| formula | functional | remark | reaction energy at infinite separation of the adsorbed species [eV] |
|---|---|---|---|
| the reaction (MeCp)* → cyclo[C(CH2)CHCHCHCH]* + H* on Rh(211) | r2SCAN+rVV10//rev-vdW-DF2 | not checked against measurements; the slab's lower magnetic state isn't used | -0.43 |